Computed values

## Cu(100) with a c(2×2) Cl overlayer at half-monolayer coverage in fourfold hollows, HfCl4 adsorbed, A = 1.01 nm², P = 10 Pa
transition-state theory on rev-vdW-DF2//r2SCAN+rVV10 results
remark: not checked against measurements
log10 of the equilibrium fractional coverage by the intact molecule, ignoring reactions (250 °C): -9.5